{"formula": "a regular Si-O bond near the interface of amorphous Y2O3 on amorphous SiO2", "case": "0.7 Å into the amorphous SiO2 from interface 1, total charge 0, reaction: among the atoms of Si-O + a free H atom, a step that breaks Y-O, Y-O and Si-O and forms Y-O, Y-O, Y-O and O-H", "xc": "RPBE", "remark": "one path at one site in one model; a more direct path may be much lower; an end point may not be fully relaxed; may include a change elsewhere in the stack; not checked against measurements", "energy of the transition state relative to the neutral site alone and a free H atom [eV]": 1.23}